First-principles data

Calculations on a Be–O defect pair (Be(In)–O(P)) in InP (ground-state configuration in each charge state) with HSE yield a V_rel (q = +2, EF = VBM) of 16.6 Å^3, a relaxation volume at charge +2, Fermi level at the bottom of the conduction band of 45.0 Å^3, a (dE_f/dε_∥)_min over orientations, (001) biaxial strain, tension positive, q = +2, EF = E_VBM of -94 meV/%, a maximum dE_f/dε over defect orientations for biaxial tensile strain in the (001) plane, q = +2, EF at the VBM of -12 meV/%, a lowest slope of formation energy vs. tensile strain among defect orientations, uniaxial stress along [110], charge +2, Fermi level at the valence band maximum of -60 meV/% and a strain coefficient of the formation energy (tension positive) for uniaxial loading along [110] with free lateral relaxation, most positive over orientations, charge +2, Fermi level at EV of 10 meV/%.

With HSE, we obtain for an Al–F defect pair (Al(Si)–F(C)) in 4H-SiC (4H crystal, complex on hexagonal (h) silicon and cubic (k) carbon sites, Q = +1, electron spin 1/2, roughly Cs geometry) (remark: this charge is never the stable one) an integrated spin density summed over all Al sites of 0.02 electrons, an integrated spin density summed over all C sites of 0.20 electrons, an integrated spin density summed over all F sites of 0.12 electrons and an integrated spin density summed over all Si sites of 0.65 electrons.

Calculations on an extra O atom in amorphous TiB2 (in one cell, at the most stable site, with nearby atoms Ti 1.96, Ti 1.98, Ti 1.99, Ti 2.11, Ti 2.11 Å away, without zero-point energy) with r²SCAN (remark: not checked against measurements; the glass itself settled at a site, which makes this unsure; a most stable site has a host atom moved to another place, and a lower one may have been missed; a learned potential made the glass) yield a solution energy per atom at the energetically most favourable site, relative to spin-triplet O₂(g) of -4.23 eV.

Calculations on the etch step (*O)2SiF2 + CF3(g) → (*O)SiF2(CF3) + *O• (CF3• breaking the Si-O back bond, from the Si side; once the site has reacted with 1 HF) on α-cristobalite SiO2(101) with 4.9 F per nm² (1.63 nm² cell) with r²SCAN+rVV10 yield a shift in the cell's outward dipole moment in the adsorbed-product state, referenced to the surface before the step of -0.06 e Å.

With transition-state theory with Eckart tunneling on r²SCAN-D4//ωB97X-D3(BJ), we obtain for the gas-phase protolysis PtF6 + CH3OH → Pt(CH3O)F5 + HF (remark: the same calculation in ωB97M-V missed its lab check on rates; in ωB97M-V at 300 °C it's limited by collisions, so only an upper bound; overstated, as the saddle lies below the reactants; strong spin-orbit coupling is left out) a common logarithm of the high-pressure limiting rate coefficient in cm³ molecule⁻¹ s⁻¹ at 100 °C of -12.4, a common logarithm of the high-pressure limiting rate coefficient in cm³ molecule⁻¹ s⁻¹ at 200 °C of -12.3, a common logarithm of the high-pressure limiting rate coefficient in cm³ molecule⁻¹ s⁻¹ at 300 °C of -12.2 and a common logarithm of the high-pressure limiting rate coefficient in cm³ molecule⁻¹ s⁻¹ at 400 °C of -12.1.

With LAK on r²SCAN geometries, we obtain for an In atom (with a share of the trapped electrons; neighbours O at 2.12, 2.14 and 2.15 Å; nearest metal Ga at 2.72 Å; 3.57 Å from the defect) at interstitial H (charge -1; as a hydroxyl; nearest metals Ga at 2.5 Å, Ga at 2.5 Å, Ga at 2.7 Å, Ga at 2.9 Å and Zn at 2.9 Å) in amorphous In-Ga-Zn oxide (In:Ga:Zn = 1:4:1) (remark: such values missed their lab check, which had only other elements; a learned potential made the glass; metals trap two of the electrons, and in HSE06 such forms are almost never as stable as charge +1; includes a lasting rearrangement of the glass) a C_Q(¹¹⁵In) of -335 MHz and a quadrupolar asymmetry of 0.33.

Calculations on a B–vacancy defect pair (B(Ga)–V(Ga)) in GaAs (Cs geometry, charge q = -1) with HSE06 at r²SCAN's lattice yield a mean bond length d_B–As from the defect B to its 4 nearest As atoms (64-atom host supercell, 1×1×1 k-mesh) of 2.159 Å.

With r²SCAN+rVV10, we obtain for the etch step *AlCl + HCl(g) → *AlCl-Cl + H (on 1 O) (HCl splitting its H-Cl bond; once the site has reacted with 1 HCl) on clean α-Al₂O₃(11̄02) surface (periodic slab with a lateral area of 1.22 nm²) (remark: other bonds change too) a ΔZPE_rxn (separated reactants → product) of 0.16 eV.

Calculations on the recoil ejection of HfCl from the surface of rearranged form of bare monoclinic HfO2(001), then modified (O replaced by 2 Cl: 0.9 per nm²) (kick along the outward normal to the group HfCl as a whole, which has 4 Hf-O bonds to the surface and whose Hf lies 1.77 Å below the highest atom, 1.06 nm² cell at 0 K, one trajectory after a recoil of 20.65 eV, the departing fragment being the kicked atoms with any ligands that hung on them, less any that have broken away) with r²SCAN molecular dynamics (remark: may be off, as the trajectory didn't conserve energy well) yield a rise of the departing fragment at 13.51 fs of 0.57 Å, a rise of the departing fragment at 26.5 fs of 1.08 Å, a rise of the departing fragment at 39.99 fs of 1.56 Å, a rise of the departing fragment at 53.78 fs of 2.00 Å, a rise of the departing fragment at 73.38 fs of 2.54 Å and a rise of the departing fragment at 93.4 fs of 3.02 Å.

Calculations on an Au atom occupying an Al lattice site (Au(Al)) in AlN (charge -1, spin 1/2, about C3v symmetry, nucleus: N with 3 Al at 1.86 Å and 1 Au at 2.15 Å, 2.15 Å from the atom with the most spin) with DD-PBE0 on HSE06 geometries yield a ¹⁴N isotropic hyperfine coupling constant of 20.9 MHz, a nitrogen-14 anisotropic hyperfine parameter (A∥ − a)/2 of 15.2 MHz, a ¹⁴N NQCC of 3.52 MHz and an atomic spin population (Voronoi partitioning) of 0.298 electrons.

Calculations on the etch step (*Ge)(*GeH)2GeH + F2(g) → (*Ge)(*GeH)2GeF + HF(g) (F2 replacing H) on Ge(110), with one H on each top Ge atom (1.36 nm² cell) with r²SCAN+rVV10 (remark: its k-points omit Γ, so the gap may be too wide) yield an energy of the highest occupied state of the initial slab, referenced to vacuum of -4.97 eV, a slab LUMO energy vs. vacuum before the reaction step of -2.84 eV, a slab HOMO energy vs. vacuum after reaction, with any gas-phase product removed of -5.18 eV and a vacuum-aligned lowest unoccupied level of the product slab, free of gaseous products of -3.05 eV.

With ωB97X-D3(BJ), we obtain for the gas-phase ligand exchange Hf(N(CH₃)₂)4 + Si₂H₆ → HfH(N(CH₃)₂)3 + CH₃N(CH₃)SiH₂SiH₃ an entropy change from separated reactants to the transition state on the singlet potential energy surface at 298 K and 1 bar of -205.1 J/(mol K) and a vibrational zero-point component of Δ‡H on the singlet PES referenced to the separated reactants of 12.4 kJ/mol.

Calculations on the transition state of the gas-phase protolysis TaH2(NH2)Cp2 + NH3 → TaH(NH2)2Cp2 + H2 (singlet path) with ωB97X-D3(BJ) yield a hydrogen–hydrogen separation in the developing bond of 0.91 Å and a forming-bond H-H bond order (Mayer) of 0.51.

Calculations on an O atom (bonded to 1 H at 0.99 Å, 1 Zn at 1.99 Å and 1 In at 2.02 Å; bonded to the added H; 2.1 Å into the amorphous InGaZnO4 from the interface) at Si on Ga's site with added H (charge +2; 2.6 Å into the amorphous InGaZnO4 from the interface) in a stack of amorphous HfO₂ on an amorphous InGaZnO₄ substrate with HSE06 ΔSCF (remark: atoms' shifts narrowly missed their lab check; one small model of the interface; includes a wider rearrangement of the stack) yield an O 1s chemical shift from the average binding energy in the bulk-like region of the amorphous InGaZnO₄ in the absence of the defect of 0.92 eV.

Calculations on Ru diffusion via vacancies in NiAl (Pm3̄m) (Ru substituting for Al together with an Al vacancy as the initial state, whose lowest-energy solute-vacancy complex places Ru on an Ni site) with PBEsol on r²SCAN geometries (remark: not checked against measurements; a lower, disordered structure isn't counted) yield a solute–vacancy binding energy (positive = attractive) of 0.26 eV.

With r²SCAN+rVV10//rev-vdW-DF2, we obtain for the step Mo(acac)3* → Mo(CH₃C(O)CC(CH₃)O)(acac)2* + H* on the (110) face of molybdenum precovered by 11.4 Si atoms per nm² (1.75 nm² cell, acac: acetylacetonate) (remark: the same calculation in rev-vdW-DF2 missed its lab check on clean surfaces' barriers; the clean surface was searched harder than the layer; it binds differently on the clean surface) a ΔEa,app (covered − clean), with gas-phase reference states of 5.22 eV.

Calculations on the etch step ClF3(g) → Cl (on 2 O) + 3 F (each on 1 Ti) (ClF3 breaking its Cl-F bond) on bare tetragonal SrTiO3(001), TiO2-ended (1.21 nm² cell) with r²SCAN+rVV10 (remark: not checked against measurements) yield an E_ads before reaction (negative = bound) of -2.37 eV and a ΔE from the separated reactants to the product of -5.54 eV.

With PBE0-D3(BJ)/SMD//B3LYP-D4, we obtain for the aqueous cleavage of the Si-O bond of Si(OH)3-OSi(NH2)3 (a cluster model of silicon oxynitride) by water (3 further explicit waters, in pure water, associative path) (remark: this method missed its lab check) a G(reactant complex) − G(separated reactants) at 25 °C of -7.8 kJ/mol, a free-energy difference at 25 °C (first intermediate, an adduct, minus separated reactants) of 54.1 kJ/mol, a ΔG(separated reactants → TS2) at 25 °C with 2 H transfers in TS2 of 67.4 kJ/mol, a relative Gibbs energy of the adduct INT2 (25 °C, separated reactants as zero) of 36.9 kJ/mol, a G(TS3, Si-O breaking) − ΣG(isolated reactants) at 25 °C of 52.1 kJ/mol and a ΔGPC relative to isolated reactants (T = 25 °C) of 7.0 kJ/mol.

With rev-vdW-DF2//r²SCAN+rVV10, we obtain for the reaction N-H* + Mg(EtCp)2 → N-Mg(EtCp)* + EtCpH (first ligand exchange) on (0001) surface of β-Si₃N₄ covered with NH₂ (6.0 nm⁻²) and NH (6.0 nm⁻²) (periodic cell with a 1.50 nm² cross section) (remark: r2SCAN+rVV10 missed its lab check on barriers; includes a rearrangement after desorption) an effective barrier with desorption included (largest climb from any state to a later one along the reaction path) of 1.20 eV.

Calculations on an O atom (bonded to 2 Ga and 1 Zn; 3.41 Å from the defect) at an O vacancy with one H 3.9 Å away (charge -1; as H on metal; the missing O was bonded to 2 Ga and 1 Zn; the metals nearest to the vacant site are Zn at 1.2 Å, Ga at 1.8 Å, Ga at 2.2 Å, Zn at 3.1 Å and Zn at 3.6 Å) in amorphous multicomponent oxide with In, Ga and Zn cations in a mole ratio of 1:3:2 with HSE06 on r²SCAN geometries (remark: such values missed their lab check; a learned potential made the glass; metals trap two of the electrons, and in HSE06 such forms are almost never as stable as charge +1; includes a lasting rearrangement of the glass) yield a NQCC C_Q for ¹⁷O of 5.06 MHz.

Calculations on an O atom (bonded to 1 Ga and 2 Zn at 1.82 to 1.94 Å) in non-crystalline Ga-Zn oxide of metal composition Ga:Zn = 1:2 (melt-quench model no. 6, without defects) with LAK on r²SCAN geometries (remark: such values missed their lab check; a learned potential made the glass) yield a NQCC C_Q for ¹⁷O of 4.35 MHz.

With rev-vdW-DF2//r²SCAN+rVV10, we obtain for the reaction F(g) → F(surface) on Si(111) with a full top-site F termination (one F per top Si atom) after adsorbing 6.9 F per nm² (lateral cell area of 1.15 nm²) (remark: r2SCAN+rVV10 missed its lab check on metals; a rebuilt layer, which a real surface needn't reach) an average reaction energy from zero to this coverage of -4.91 eV.

Calculations on EtOH adsorbate on bare GaP(110) (coverage 0.80 × 10¹⁴ cm⁻², molecular state) with HSE06-D3//r²SCAN+rVV10 (remark: the same calculation in r2SCAN+rVV10 missed its lab check) yield an E_slab+ads − E_slab − E_ads,free of -1.18 eV.

With r²SCAN, we obtain for Ti₂AlN (P6₃/mmc) (MAX phase, relaxed shear along [21̄1̄0] on (0001)) a shear stress (true) at 1.4% applied shear strain of 1.93 GPa, a shear stress (true) at 3.5% applied shear strain of 4.77 GPa, a shear stress (true) at 7% applied shear strain of 9.05 GPa, a shear stress (true) at 10.5% applied shear strain of 12.4 GPa, a shear stress (true) at 12.2% applied shear strain of 13.5 GPa and a shear stress (true) at 14% applied shear strain of 14.3 GPa.

With r²SCAN, we obtain for interstitial Pt in a-SiCN:H with 39 at.% H (q = 0, ensemble mean over amorphous models, lowest-energy site in each) (remark: not checked against measurements; the glass is a bond-switching model) a solution energy with bulk platinum as the reference state of 0.61 eV and an E_sol vs. isolated Pt atom of -5.06 eV.

With HISS, we obtain for an O vacancy with added 2 H near the interface of amorphous SiO2 on β-Ga2O3(-201) (1.0 Å into the β-Ga2O3 from interface 1) (remark: one site in one model; includes a wider rearrangement of the stack; its depth differs with its charge; not checked against measurements) an EB (positive = exothermic binding) from 2 atomic H, same charge +2 on both sides of the reaction of 5.23 eV and an EB (positive = exothermic binding) from 2 atomic H, same charge +1 on both sides of the reaction of 5.14 eV.

Calculations on a Cl atom (bonded to 3 Pt of the surface) of the adsorbed product of the step SiCl4 → SiCl3* + Cl* on clean Pt(111) surface (at a coverage of 0.94/nm²) with r²SCAN on r²SCAN+rVV10 geometries (remark: the program warned about the relaxation's electronic state; the product may have lower forms) yield a Bader effective charge of chlorine in the ground state of -0.30 e, a Bader charge on Cl in the core-hole state, including the charge of the hole of 0.04 e and a ΔN_Bader of the adsorbate (core-hole state minus ground state, overestimates charge transfer) of 0.69.

Calculations on a Mg atom occupying a Ge lattice site (Mg(Ge)) in α-quartz GeO₂ (P3₁21) (charge +1, spin 3/2, about C2 symmetry, nucleus: O with 2 Ge at 1.73 to 1.75 Å, 2.68 Å from the atom with the most spin, mean of 2 alike) with HSE (remark: a lower, rearranged state exists; the ground state is unsure) yield an oxygen-17 hyperfine interaction tensor eigenvalue closest to zero of 1.31 MHz, an intermediate-magnitude principal value of the ¹⁷O hyperfine tensor of 1.48 MHz, a largest-magnitude principal value of the ¹⁷O hyperfine tensor of -7.67 MHz and a core-polarization contribution to the ¹⁷O isotropic hyperfine coupling constant of 2.40 MHz.

With PBEsol ΔSCF on HSE06 geometries, we obtain for a Ga atom (bonded to 3 O at 1.78 to 1.89 Å and 1 N at 1.96 Å; bonded to the added N; 4.2 Å into the amorphous InGaZnO4 from the interface) at an O vacancy with added N (charge +4; spin moment 1 μB; 3.4 Å into the amorphous InGaZnO4 from the interface) in a stack of amorphous Al₂O₃ on an amorphous InGaZnO₄ substrate (remark: atoms' shifts narrowly missed their lab check; one small model of the interface; includes a wider rearrangement of the stack; an unsure alignment; atoms move off their sites; the defect has rebonded away from its first site) an initial-state contribution to the Ga 2p core-level shift relative to the mean line position inside defect-free amorphous InGaZnO₄ of 0.84 eV and a final-state contribution to the Ga 2p core-level shift relative to the mean line inside defect-free amorphous InGaZnO₄ of -0.16 eV.

Calculations on cleavage through a sheet of Ge on Si sites in the (111) plane of CoSi2 (Fm-3m) (fluorite-type structure, 2.05 Ge per nm² or 1 per 4 primitive cells of the plane, neutral cell, cut between atomic planes 1.53 Å apart, with Si outermost on both sides) with r²SCAN yield a cleavage stress σ at an opening of 2.2 Å (unrelaxed) of 2.01 GPa.

Calculations on gaseous VO(OEt)3⁻ (doublet, anion of: triethoxooxovanadium) with ωB97X-D3(BJ) yield a lowest Hirshfeld spin population on one ethoxo ligand of 0.01 and a highest Hirshfeld spin population on one ethoxo ligand of 0.05.

With r²SCAN + T-matrix, we obtain for Fe on Ga's site in beta-Ga2O3 (C2/m) (octahedral Ga site, charge +2, 3 unpaired electrons) (remark: not checked against measurements; the defect's scattering is probably a little low; a charged defect's resonance can depend on the cell's size; leaves out scattering by the defect's spin or reorientation; the change in the bonds probably reaches beyond the atoms calculated) a f_res,min from the phonon scattering phase shifts, sharp or broad resonance of 5.8 THz.